Calculated properties

bare Mo(110) slab, surface Mo atom (bonded to 10 Mo, and to Si and Cl of the adsorbate; 0.1 Å above the adsorbate-free surface's top heavy atom) beside reacted SiH2Cl2 (split into SiH2 (on Mo) and 2 × Cl (on Mo)), adsorption density 0.89 nm⁻² by r²SCAN on r²SCAN+rVV10 geometries (remark: other products may be lower) → ground-state q_Bader(Mo) 0.16 e, q_Bader(Mo) with the core hole (hole charge included) -0.31 e
interstitial Mo in amorphous La₂O₃, q = +6, ensemble mean over amorphous models, lowest-energy site in each by DFT (r2SCAN) (remark: a learned potential made the glass) → Mo Bader charge 2.81 e, net spin moment 0 μ_B
interstitial Mo in amorphous Nb₂O₅, q = +2, ensemble mean over amorphous models, lowest-energy site in each by DFT (r2SCAN) (remark: a learned potential made the glass) → Mo Bader charge 1.94 e, net spin moment 1 μ_B
NbN (space group P-6m2), molybdenum diffusing by the vacancy mechanism, substituting for Nb, as a complex with a vacant Nb site by DFT (r2SCAN) → net Bader charge of the Mo atom in the transition state 1.30 e, m_Mo at the TS 0.06 μ_B, relaxation volume ΔV_rel at the transition state -3.5 Å^3, shortest Mo–N separation in the transition-state geometry 2.13 angstrom
interstitial Mo in amorphous Ru₄₆W₂₈N₂₆, inserted into the largest voids, then relaxed, average over sites by DFT (r2SCAN) (remark: a learned potential made the glass) → QTAIM charge of Mo at the equilibrium position 1.24 e, QTAIM atomic volume of Mo at the equilibrium position 12.5 Å^3, Mo magmom, relaxed site 0.0 μ_B, minimum interatomic distance to Mo at its resting site 2.03 angstrom
one Mo atom on free-standing monolayer 1H-WSe2 with a vacancy of one W and all its six Se neighbours, where it lands by r²SCAN+rVV10 → Mo Bader charge 0.63 e, Hirshfeld spin population of Mo, N↑ − N↓ 0.00 μ_B, net spin moment 0 μ_B, minimum Mo–Se distance 2.55 angstrom, minimum Mo–W distance 2.87 angstrom
bare Co(0001) slab, Mo atom (in Cl2MoO; bonded to O and 2 Cl, and to 2 Co of the surface) of reacted MoOCl4 (split into Cl2MoO (on Co) and 2 × Cl (on Co)), adsorption density 1.19 nm⁻² by r²SCAN on r²SCAN+rVV10 geometries (remark: other products may be lower) → ground-state q_Bader(Mo) 1.49 e, q_Bader(Mo) with the core hole (hole charge included) 1.07 e, site-resolved Mo spin moment in the electronic ground state -0.46 μ_B, local spin magnetic moment on Mo in the core-hole state -0.72 μ_B, screening electrons gained by the adsorbate with the core hole (Bader count, which overstates charge transfer) 1.23
interstitial Mo in amorphous Ta₂O₅, charge q = +5, average of all cells by DFT (r2SCAN) (remark: a learned potential made the glass; a saddle is unconfirmed) → Bader charge of Mo at the migration saddle point 2.49 e, total spin magnetic moment at the top of the migration barrier 1 μ_B, first-neighbor distance of Mo at the saddle point for migration 1.71 angstrom, elastic strain energy of the glass network at the migration transition state 12.74 eV
bare Pt(111) slab, Mo atom (in C5MoO5; bonded to 5 C, and to 2 Pt of the surface) of the adsorbed product of the step Mo(CO)6 → Mo(CO)5* + CO*, adsorption density 0.94 nm⁻² by r²SCAN on r²SCAN+rVV10 geometries (remark: the program warned about the relaxation's electronic state; the product may have lower forms) → ground-state q_Bader(Mo) 1.42 e, q_Bader(Mo) with the core hole (hole charge included) 1.02 e, screening electrons gained by the adsorbate with the core hole (Bader count, which overstates charge transfer) 1.04
Si(100)-2×1 surface saturated with H–Si–Si–OH dimers, all oriented the same way within a row, Mo atom (in Cl2MoO2; bonded to 2 O and 2 Cl, and to Si of the surface) of reacted MoO2Cl2 (inserted into a surface Si-Si bond), adsorption density 0.85 nm⁻² by r²SCAN on r²SCAN+rVV10 geometries (remark: other products may be lower) → ground-state q_Bader(Mo) 2.05 e
interstitial Mo in amorphous Zr₂Al₂O₇, q = +2, ensemble mean over amorphous models, lowest-energy site in each by DFT (r2SCAN) (remark: a learned potential made the glass) → Mo Bader charge 1.54 e, net spin moment 2 μ_B
interstitial Mo in amorphous Al₂O₃, q = +3, ensemble mean over amorphous models, lowest-energy site in each by DFT (r2SCAN) (remark: a learned potential made the glass) → Mo Bader charge 1.88 e, net spin moment 3 μ_B
bare monoclinic HfO2(-111), Mo atom (in F5Mo; bonded to 5 F, and to 2 O of the surface) of the adsorbed product of the step MoF6 → MoF5* + F*, coverage 0.76 per nm² by r²SCAN on r²SCAN+rVV10 geometries (remark: the product may have lower forms) → ground-state q_Bader(Mo) 2.95 e
an extra Mo atom in hydrogenated amorphous silicon carbonitride (SiCN:H) with 39% H, charge +1, mean over cells' lowest sites by DFT (r2SCAN) (remark: the glass is a bond-switching model) → Mo Bader charge 1.00 e, net spin moment 1.5 μ_B
2H-MoS₂ (space group P6₃/mmc), sulfur vacancy defect adjacent to a substitutional carbon impurity at the sulfur site, 2H structure, lattice parameters fixed at measured values, net charge 0 by DFT (r2SCAN) → mean QTAIM charge q(Mo) of 3 atoms 1.9 Å from the centre of the defect 1.30 e, mean QTAIM charge q(S) of 6 atoms 3.3 Å from the centre of the defect -0.66 e, mean QTAIM charge q(S) of 6 atoms 3.7 Å from the centre of the defect -0.62 e
single Mo atom on freestanding monolayer 1H-WS₂ with one W and its six coordinating S atoms removed, at the relaxed adatom position by r²SCAN+rVV10 → Mo Bader charge 0.54 e, Hirshfeld spin population of Mo, N↑ − N↓ 0.71 μ_B, net spin moment 2 μ_B, minimum Mo–S distance 2.32 angstrom, minimum Mo–W distance 2.71 angstrom